Computed values

4H-SiC/a-La0.6Ba0.4O1.3 interface; r²SCAN (remark: a learned potential made the glass); dielectric layer mass density: 5.443 g/cm³; optical dielectric constant of the insulator: 3.773
amorphous Si0.9Lu0.1O1.95 on Si; r²SCAN (remark: a learned potential made the glass; this method failed its lab check); dielectric layer mass density: 2.754 g/cm³; optical dielectric constant of the insulator: 2.205
GaN/a-Hf2Sc2O7 interface; r²SCAN (remark: a learned potential made the glass); dielectric layer mass density: 6.481 g/cm³; optical dielectric constant of the insulator: 4.061
4H-SiC/a-Zr0.7Mg0.3O1.7 interface; r²SCAN (remark: a learned potential made the glass); dielectric layer mass density: 4.769 g/cm³; optical dielectric constant of the insulator: 4.091
4H-SiC/a-B0.7Dy0.3O1.5 interface; r²SCAN (remark: a learned potential made the glass); dielectric layer mass density: 4.160 g/cm³; optical dielectric constant of the insulator: 2.632
Si/a-Ho2Si2O7 interface; r²SCAN (remark: a learned potential made the glass; this method failed its lab check); dielectric layer mass density: 5.443 g/cm³; optical dielectric constant of the insulator: 2.936
4H-SiC/a-La0.6Ta0.4O1.16N0.5 interface; r²SCAN (remark: a learned potential made the glass); dielectric layer mass density: 6.934 g/cm³; optical dielectric constant of the insulator: 4.732
GaAs/a-Ga0.7Y0.3O1.5 interface; r²SCAN (remark: a learned potential made the glass; this method failed its lab check); dielectric layer mass density: 4.977 g/cm³; optical dielectric constant of the insulator: 3.458
amorphous Al0.6Dy0.4O1.5 on GaN; r²SCAN (remark: a learned potential made the glass); dielectric layer mass density: 5.436 g/cm³; optical dielectric constant of the insulator: 3.145
GaN/a-Si0.9Al0.1O1.42N0.35 interface; r²SCAN (remark: a learned potential made the glass); dielectric layer mass density: 2.387 g/cm³; optical dielectric constant of the insulator: 2.466
SiGe3/a-SiO0.44N1.04 interface; r²SCAN (remark: a learned potential made the glass; this method failed its lab check); dielectric layer mass density: 2.609 g/cm³; optical dielectric constant of the insulator: 3.225
GaN/a-Al0.6Hf0.4O1.46N0.16 interface; r²SCAN (remark: a learned potential made the glass); dielectric layer mass density: 5.825 g/cm³; optical dielectric constant of the insulator: 3.468
Si/a-Al0.5Hf0.5O1.27N0.32 interface; r²SCAN (remark: a learned potential made the glass; this method failed its lab check); dielectric layer mass density: 6.585 g/cm³; optical dielectric constant of the insulator: 3.885
GaN/a-Si2Y2O7 interface; r²SCAN (remark: a learned potential made the glass); dielectric layer mass density: 3.715 g/cm³; optical dielectric constant of the insulator: 2.924
GaN/a-Ti0.6Be0.4O1.6 interface; r²SCAN (remark: a learned potential made the glass); dielectric layer mass density: 3.174 g/cm³; optical dielectric constant of the insulator: 4.152
4H-SiC/a-B2O3 interface; r²SCAN (remark: a learned potential made the glass); dielectric layer mass density: 1.553 g/cm³; optical dielectric constant of the insulator: 1.930
InGaAs2/a-Ga0.9Zn0.1O1.45 interface; r²SCAN (remark: a learned potential made the glass; this method failed its lab check); dielectric layer mass density: 5.151 g/cm³; optical dielectric constant of the insulator: 3.522
GaN/a-Y0.7La0.3O1.5 interface; r²SCAN (remark: a learned potential made the glass); dielectric layer mass density: 5.296 g/cm³; optical dielectric constant of the insulator: 3.873
WS2 monolayer/a-Si0.6Ta0.4O1.6N0.4 interface; r²SCAN (remark: a learned potential made the glass; this method failed its lab check); dielectric layer mass density: 4.424 g/cm³; optical dielectric constant of the insulator: 3.121
GaN/a-Mg0.9Be0.1O interface; r²SCAN (remark: a learned potential made the glass); dielectric layer mass density: 2.868 g/cm³; optical dielectric constant of the insulator: 2.868
GaN/a-Ba0.5Si0.5O0.91N0.39 interface; r²SCAN (remark: a learned potential made the glass); dielectric layer mass density: 4.320 g/cm³; optical dielectric constant of the insulator: 3.249
4H-SiC/a-La0.7Sc0.3O1.5 interface; r²SCAN (remark: a learned potential made the glass); dielectric layer mass density: 5.447 g/cm³; optical dielectric constant of the insulator: 4.137
GaN/a-B0.7In0.3O1.5 interface; r²SCAN (remark: a learned potential made the glass); dielectric layer mass density: 3.433 g/cm³; optical dielectric constant of the insulator: 2.627
4H-SiC/a-Hf0.7Nd0.3O1.35N0.34 interface; r²SCAN (remark: a learned potential made the glass); dielectric layer mass density: 8.459 g/cm³; optical dielectric constant of the insulator: 4.616
Ge/a-TiZrO4 interface; r²SCAN (remark: a learned potential made the glass; this method failed its lab check); dielectric layer mass density: 4.289 g/cm³; optical dielectric constant of the insulator: 4.565
MoSe2 monolayer/a-Y0.8Si0.2O1.6 interface; r²SCAN (remark: a learned potential made the glass; this method failed its lab check); dielectric layer mass density: 4.620 g/cm³; optical dielectric constant of the insulator: 3.504
GaN/a-P0.7Al0.3O2.2 interface; r²SCAN (remark: a learned potential made the glass); dielectric layer mass density: 2.059 g/cm³; optical dielectric constant of the insulator: 2.005
WSe2 monolayer/a-Ta0.7La0.3O2.2 interface; r²SCAN (remark: a learned potential made the glass; this method failed its lab check); dielectric layer mass density: 7.265 g/cm³; optical dielectric constant of the insulator: 4.108
amorphous Si0.8Ta0.2O2.1 on InAs; r²SCAN (remark: a learned potential made the glass; this method failed its lab check); dielectric layer mass density: 3.264 g/cm³; optical dielectric constant of the insulator: 2.460
amorphous Ta0.8Ge0.2O2.4 on 4H-SiC; r²SCAN (remark: a learned potential made the glass); dielectric layer mass density: 6.350 g/cm³; optical dielectric constant of the insulator: 3.701
GaN/a-Ge0.6Al0.4O1.8 interface; r²SCAN (remark: a learned potential made the glass); dielectric layer mass density: 3.219 g/cm³; optical dielectric constant of the insulator: 2.498
amorphous Zr0.8Al0.2O1.38N0.35 on GaN; r²SCAN (remark: a learned potential made the glass); dielectric layer mass density: 4.844 g/cm³; optical dielectric constant of the insulator: 4.697